DFT results

| Compound | System | Theory | Remark | Result |
|---|---|---|---|---|
| H-covered Ge(001)-2×1, with its top layer of Si | band of the Si-H stretch of SiH2 bonded to two Ge (4 modes per cell) at the reacting site before the step H* + H* → H2(g) (with both atoms from the first of two neighbouring top atoms that aren't dimerised (SiH-H and SiH-H); each site atom also has an outer H), slab model with a cell area of 2.6 nm² | r2SCAN+rVV10 | - | mean length of the bonds involved in the stretch 1.490 angstrom; interatomic force constant along the bond axis, from the Cartesian Hessian 16.2 eV/Å² |
| L12 scandium trialuminide | zinc incorporated on the aluminum sublattice | GGA-PBEsol | not checked against measurements | relaxation volume -1.5 Å3; min. slope of formation energy vs. (001) in-plane biaxial tensile strain across orientational variants of the defect 8 meV/%; biaxial strain coefficient of the defect formation energy ((001) plane, tensile positive), highest value over all orientations 16 meV/%; strain derivative of the defect formation energy for uniaxial stress along [100] (tensile strain positive), minimum over defect orientations 3 meV/%; dE_f/dε for uniaxial stress ∥ [100] (ε > 0 in tension, max. over orientations) 10 meV/% |